First-principles data

PET-OMat-S (machine-learned potential) predicts that HfTaRh6 (P4/mmm) has an energy of formation of -0.69 eV per atom.
GFN1-xTB (tight binding) gives GaAl3As3Sb (P3m1) (+2.4% biaxial strain in the (0001) plane) (remark: without LO-TO splitting) a top optical phonon of 377 cm⁻¹.
r2SCAN+D3(BJ)-ATM predicts that Ga₄O₇Sr (C2/c, no. 15) (+1.5% uniaxial deformation along [010]) has a calculated smallest direct gap of 3.182 eV.
PBEsol predicts that GeSiC (Imm2) (-1.5% uniaxial strain along [100]) has a volume of 14.1 Å³ per atom.
HSE06 gives AsCd₂O₆Y (R3, no. 146) a volume of 12.0 Å³ per atom.
PET-OMAD-S (machine-learned potential) gives LuMgNO (P4/mmm, no. 123) a bulk modulus of 188 GPa.
SevenNet-0+D3(BJ) (machine-learned potential) gives zirconium(IV) selenide (ZrSe₂) (Cmc2₁, no. 36) a highest zone-centre vibration of the computed cell of 246.3 cm⁻¹.
r2SCAN+D3(BJ) predicts that AuLaOSe (P4/nmm, no. 129) has a volume of 19.5 Å³ per atom.
HSE06 predicts that FeIr₅ (Cmmm, no. 65) (-1.2% uniaxial deformation along [100]) has a volume of 13.8 Å³ per atom.
HSE06 gives Ag₂Ga₂GeO₆ (C2/m, no. 12) (at 9 gigapascals) (remark: without LO-TO splitting) a top optical phonon of 681 cm⁻¹.
optB88-vdW gives PdSrZn₄ (P6̄m2, no. 187) (remark: doubtful: it includes the strain energy of another functional's geometry) an energy of formation of -0.44 eV per atom.
r2SCAN predicts that RuPtCoNi5 (P4/mmm) has a net moment of 1.05 μB per atom.
WC predicts that Ti4RhPd (P4/mmm) has an energy of formation of -0.55 eV per atom.
vdW-DF3-opt1 gives Cd2Hg2SSe3 (P3m1) an energy of formation of -0.36 eV per atom.
r2SCAN+rVV10+SOC predicts that AsPRh₃ (I2₁2₁2₁, no. 24) (+2.4% biaxial (100) strain at constant perpendicular cell length) has a density of states within about 0.2 eV of the Fermi level of 0.501 states/eV per atom, an energy relative to the unstrained cell of 24.37 meV/atom and a mean in-plane stress, positive in tension of 10.60 GPa.
vdW-DF3-opt2 gives AlBiF₆ (R3̄, no. 148) (at 16 gigapascals) a volume of 11.0 Å³ per atom.